At the r2SCAN meta-GGA level, La6NiRh2 (P21/c) shows a plasma frequency of 1.90 eV, a rms Fermi velocity of 1.99 ×10⁵ m/s, a resistivity times mean free path of 29.3 ×10⁻¹⁶ Ω m², a lowest plasma frequency of 1.88 eV, a highest plasma frequency of 1.95 eV and a resistivity times mean free path along best axis of 27.7 ×10⁻¹⁶ Ω m².